Computed values

Calculations on ordered SnS0.5Se1.5 (P-6m2) with DFT-LDA (remark: doubtful: it includes the strain energy of another functional's geometry) yield a formation energy from the elements of -0.2 eV atom⁻¹.